Calculated properties

formula	symmetry	theory	calculated bandgap energy [eV]
Mg7Ga8SnSe12S8	P3m1	HSE06+D3	0.22
triclinic AgBi16Zr15O56	P1, triclinic	HSE06	1.48